a single Cl-for-O substitution in an amorphous oxide with cation composition In:Ga:Zn = 1:4:1 (average over sites) was studied in DFT-HSE06 (remark: a learned potential made the glass; not checked against measurements; the sites that gave a value needn't be typical; some of the neutral vacancies are shallow in r2SCAN, and may ionise in a larger cell), where its Fermi level, counted upwards from the conduction band minimum, at which the ion takes two electrons and parts into a neutral O vacancy and a distant ion (charge +1) equals 0.30 eV.
single Br atom on free-standing 1L h-BN with a four-atom vacancy of one N plus its three first neighbours was studied in HSE06-D3(BJ) on r2SCAN+rVV10 geometries (remark: r2SCAN+rVV10 missed the one such barrier measured; bonds of the sheet break open; the top is no saddle, but the path's highest minimum; only between two bound sites, not for getting free; leaving the opening costs more; partly strain, at r2SCAN+rVV10's lattice constant), where its permeation barrier from the most stable adsorption site equals 1.01 eV.
A lanthanum dopant on a hafnium site next to a carbon dopant on an oxygen site in m-HfO2 (3-fold Hf-coordinated O site, mean distance 2.08 Å, total magnetic moment 2 μB for q = +1 and 1 μB for q = 0, metastable configuration for q = 0) was studied in DFT-HSE06 (remark: it has rearranged away from the named sites; one charge is never the lowest (negative U); such values missed their lab check), where its Franck–Condon shift d_FC in charge state +1, from the geometry of charge state 0 equals 1.25 eV, its S (q = +1, from the q = 0 geometry) equals 41, its effective phonon energy ħΩ in charge state +1, along the +1/0 configuration coordinate equals 26 meV, its Franck–Condon shift d_FC in charge state 0, from the geometry of charge state +1 equals 1.08 eV, its S (q = 0, from the q = +1 geometry) equals 34 and its effective phonon energy ħΩ in charge state 0, along the +1/0 configuration coordinate equals 26 meV.
An O atom (neighbours Zn at 1.82 Å (which has 3 O), Zn at 1.86 Å (4 O), Zn at 1.97 Å (4 O); 3.28 Å from the defect) at an O vacancy (charge 0; the missing O was bonded to 2 Ga and 2 Zn; nearest metals Ga at 1.4 Å, Ga at 1.6 Å, Zn at 2.3 Å, Zn at 2.8 Å and Zn at 2.9 Å) in amorphous Ga-Zn oxide (Ga:Zn = 1:1) (1 eV broadening, energy scale calibrated to ZnO's measured peak) was studied in r2SCAN with a full core hole (remark: such values missed their lab check; a learned potential made the glass), where its leading-edge position of the O K-edge XAS at σ_abs = 0.25 Mb equals 531.30 eV, its center of mass of the O K-edge XAS spectrum between 528 and 548 eV equals 538.72 eV, its X-ray absorption peak energy E_p (O K edge, 1st of 3 peaks) equals 534.9 eV, its energy of the 2nd of 3 peaks in the O K-edge XANES equals 537.2 eV and its O K-edge absorption peak energy (3rd of 3 peaks) equals 545.1 eV.
Within HSE06 ΔSCF, an O atom (bonded to 1 Fe at 1.81 Å, 1 Al at 1.88 Å and 1 Ga at 2.08 Å; bonded to the added Fe; 0.7 Å into the amorphous InGaZnO4 from the interface) at Fe on Ga's site with added H (charge +1; spin moment 5 μB; 1.6 Å into the amorphous InGaZnO4 from the interface) in a stack of amorphous Al2O3 on amorphous InGaZnO4 (remark: atoms' shifts narrowly missed their lab check; one small model of the interface; the mean of any spin-split line) is found to have a defect-induced shift in the O 1s binding energy of the same atom of 0.15 eV.
Within HSE06+D3(BJ)//r2SCAN+rVV10, an isolated Zn adatom on the bare MgO(100) surface (prior to any reaction with the substrate) (remark: the same calculation in r2SCAN+rVV10 missed its lab check) is found to have an adatom binding energy E_b, free-atom reference (positive = bound) of 0.31 eV.
an isolated slab with 6 metal-atom layers built from bulk ferroelectric Pca21 HfO2 in the (111) orientation (polarization axis c, 1×2 in-plane supercell with 2 OH⁻ bound to the positively poled face and 2 H⁺ to the negatively poled face, 1 Si replacing Hf per 90 Å² in the latter's outermost cation layer) was studied in PBEsol on r2SCAN+rVV10 geometries (remark: not checked against measurements; sensitive to the arrangement of H), where its change in vacuum-level offset upon doping (positive-polarization face minus negative-polarization face) equals -0.28 eV.
A surface O atom (bonded to 2 Sn, and to Mo of the adsorbate; 0.2 Å above the adsorbate-free surface's top heavy atom) beside reacted MoF6 (split into F5Mo (on O and Sn) and F (on Sn)) on bare r-SnO2(110) (rutile phase) (areal coverage of 0.78 per square nanometer) was studied in r2SCAN ΔSCF on r2SCAN+rVV10 geometries (remark: its lab check passed, but had no case like this; other products may be lower), where its initial-state contribution to the O 1s core-level shift relative to the substrate peak equals 1.56 eV.
Within DD-PBE0 on HSE06 geometries, interstitial fluorine next to sulfur at a substitutional site in diamond cubic Si [Fd-3m] (charge 0, spin 1/2, about Cs symmetry, nucleus: Si with 4 Si at 2.36 to 2.37 Å, 5.88 Å from the atom with the most spin, mean of 3 alike) (remark: probably depends on the cell's size; sensitive to the k-mesh) is found to have a spin-up minus spin-down electron count in the atom's Voronoi cell of 0.006 electrons.
Within HISS, a Si dangling bond (backed by two Si and one Ge, a centre of the Pb family) with added S near the interface of Si0.75Ge0.25(001)/SiO2 interface with Si0.75Ge0.25 pseudomorphically strained to Si (at a depth of 0.9 Å in the Si0.75Ge0.25 from interface 1) (remark: one site in one model; the site was built around H, so may be tight; a lower structure may be missing; not checked against measurements) is found to have an energy gain on capture of a free S atom (positive if bound) without change of the charge state 0 of 3.17 eV, an energy gain on capture of a free S atom (positive if bound) without change of the charge state -1 of 3.74 eV, a binding energy relative to an isolated S atom with the Fermi level at midgap of Si0.75Ge0.25 (positive = bound) of 3.43 eV and a binding energy with respect to free atomic sulfur for a Fermi level at the Si0.75Ge0.25 conduction-band edge (positive means favourable) of 3.74 eV.
The reaction Fe(hfac)3* → Fe vacancy + Fe(hfac)3(g) at a top Fe atom (originally bonded to 5 F) on FeF3(01-12) surface at its five-coordinated site (simulation cell with a 1.33 nm² cross-section parallel to the surface) was studied in RPBE//r2SCAN+rVV10 (remark: not checked against measurements; a state may be metastable; another spin state is close in energy; crowded by its periodic images), where its etch product desorption energy equals -1.22 eV.
Within r2SCAN+rVV10//rev-vdW-DF2, HCOOH* dissociation to COOH* + H* on CH2CHCH2/Mo(110) with 2.7 CH2CHCH2 species/nm² (1.12 nm² of surface per periodic cell) (remark: not checked against measurements) is found to have a reaction energy with each species adsorbed separately of -0.64 eV.